Compound & Symmetry & System & Functional & Remark & Result \\
\hline
chalcopyrite ZnGeAs$_{2}$ & - & Cd dopant on a Zn site (Cd$_\text{Zn}$), 1 out of 8 & optB88-vdW & doubtful: it includes the strain energy of another functional's geometry & substitution energy 0.46 eV \\
2H-WSSe & P63mc & sheet, 1 layer & r²SCAN & - & mean electron effective mass 0.33 m_e \\